At the r²SCAN+U shifted to the HSE06 gap level, 3R-CuFeO2 shows an ordinary index n_o at 589 nm (E ⊥ c) of 3.59 and an index of refraction along c at a wavelength of 589 nm of 3.36.

At the r²SCAN level, Na4CaU3N8 [R-3m, rhombohedral] shows a Ca-site V_zz of 5.27 ×10²¹ V/m², an electric field gradient asymmetry η at the calcium nucleus of 0.00, a size of the Ca NMR quadrupolar coupling C_Q of 5.20 MHz, a position of the highest-frequency peak in the calcium NQR spectrum of 1.11 MHz, a U-site V_zz of 74.7 ×10²¹ V/m² and an electric field gradient asymmetry η at the uranium nucleus of 0.76.

According to r²SCAN, Nb2Ir2GeSi [Pm] has an occupation n_4d per Nb atom of 4.1, a barycentre of the filled part of the Nb 4d band referenced to the valence band edge E_v of -2.37 eV, an occupation n_5d per Ir atom of 7.9, a barycentre of the filled part of the Ir 5d band referenced to the valence band edge E_v of -3.29 eV, an occupation n_4s per Ge atom of 1.4 and a barycentre of the filled part of the Ge 4s band referenced to the valence band edge E_v of -8.88 eV.

According to r²SCAN, Fe8N3 [C2, monoclinic] has a formation energy of 0.0 eV/atom.

According to r²SCAN+U, BiGa2CrO6 [C2/c] has an AFM ordering temperature (T_N) of 6.4 K, a T_ord (mean field) of 9.1 K, a Weiss temperature θ_W of -0.86 K, a bandwidth of the spin-wave dispersion of 2.3 meV, a maximum magnon velocity v_max of 0.70 km s⁻¹ and a lowest magnon velocity of 0.35 km s⁻¹.

At the r²SCAN+rVV10 level, C18H16Cl2N4Pd [P-1, triclinic] shows an electron effective mass at 3° from the b axis of 11 m0.

At the r²SCAN level, Ra2OsH6 [Fm-3m, cubic] shows a d_NN(Os–H) of 1.73 Å and a d_NN(Ra–H) of 2.95 Å.

At the r²SCAN level, BaCuAl [P2_13, cubic] shows a formation energy of -0.2 eV/atom.

According to r²SCAN, La11Mn3C18 [R-3, rhombohedral] has an n-type DOS effective mass of 1.3 m0, an effective density of states at the conduction band edge at 300 K of 3.9e+19 cm⁻³, an energy difference between the first and second conduction bands of 0.01 eV, a hole eff. mass of 1.2 m0, a hole density-of-states effective mass of 3.2 m0 and a valence-band effective DOS at 300 K of 1.5e+20 cm⁻³.

According to r²SCAN, Sr2MgAu3Zn4 [P-4m2, tetragonal] has an elastic tensor component C11 of 80.7 GPa, an elastic tensor component C12 of 49.1 GPa, an elastic tensor component C13 of 56.9 GPa, an elastic tensor component C33 of 101 GPa, an elastic tensor component C44 of 26.7 GPa and an elastic tensor component C66 of 20.6 GPa.

At the r²SCAN+rVV10 level, K3LaNp2Te6 [C2/m, monoclinic] shows a saturation magnetization of 0.21 T.

According to r²SCAN+rVV10, CsRbGeCl4 [I4mm] has a V/N of 32 Å3/atom.

At the r²SCAN level, Sc2TaWC4 [P2/m, monoclinic] shows an absorption cross section per unit volume of a small sphere in water from 400 to 700 nm of 15 μm²/μm³ and an absorption cross section per unit volume of a small sphere in water from 700 to 1350 nm of 8.5 μm²/μm³.

According to r²SCAN+U, GdCo2CmO6 [Pmc2_1, orthorhombic] has an occupation n_5d per Gd atom of 1.2, a barycentre of the filled part of the Gd 5d band referenced to the valence band edge E_v of -3.52 eV, an occupation n_4f per Gd atom of 7.1, a barycentre of the filled part of the Gd 4f band referenced to the valence band edge E_v of -2.91 eV, an occupation n_3d per Co atom of 7.1 and a barycentre of the filled part of the Co 3d band referenced to the valence band edge E_v of -3.10 eV.

According to r²SCAN, Pt8Cu3B2 [C2/m, monoclinic] has a V/N of 14 Å3/atom.

According to r²SCAN, Sc2Zr2Ir3 [R-3m, rhombohedral] has a d_NN(Zr–Ir) of 2.74 Å and a d_NN(Sc–Ir) of 2.77 Å.

According to r²SCAN, Gd3Pd7P4 [C2/m, monoclinic] has a Gd 5d projected DOS at the Fermi level (states/eV per Gd atom) of 0.39, a Gd 4f projected DOS at the Fermi level (states/eV per Gd atom) of 0.045, a Pd 4d projected DOS at the Fermi level (states/eV per Pd atom) of 0.47 and a P 3p projected DOS at the Fermi level (states/eV per P atom) of 0.61.

According to r²SCAN, GeNb3S6 [P6_3/mcm, hexagonal] has an imaginary part of the interband dielectric function at 3 eV of 11 and an imaginary part of the interband dielectric function at 5 eV of 14.

At the r²SCAN+U+rVV10 level, TiICl2 [Amm2, orthorhombic] shows a CBM effective mass of 9.30 m0.

According to r²SCAN+rVV10, La8GeSe7 [Fm-3m, cubic] has an absorption cross section per unit volume of a small sphere in water from 400 to 700 nm of 22 μm²/μm³ and an absorption cross section per unit volume of a small sphere in water from 700 to 1350 nm of 23 μm²/μm³.

According to HSE, Ca3Ag2Zn2P4 [P-3m1, trigonal] has a calculated E_g^dir of 0.09 eV, a calculated fundamental gap including spin–orbit effects of 0.08 eV and a calculated SOC-corrected minimum direct gap of 0.08 eV.

According to HSE, Cs3La2DyTe6 [C2/m, monoclinic] (remark: 4f levels left out) has a calculated E_g of 2.1 eV.

According to r²SCAN+U shifted to the HSE06 gap, Mg2NiO3 [Immm, orthorhombic] has a long-wavelength index of refraction of 1.83, a high-frequency relative permittivity of 3.35, a refractive index at 589 nm of 1.86, a birefringence in the long-wavelength limit of 0.046, a birefringence value (Δn) at λ = 589 nm of 0.056 and an Abbe number of 43.

At the HSE level, RbLaIn2Cl6 [R3, rhombohedral] shows a calculated E_g of 4.2 eV.